Simulation summary

Compound & Space group & Method & Bulk modulus B$_{0}$ [GPa] \\
\hline
MgSiSbAs & I212121 & HSE06 hybrid DFT & 55 \\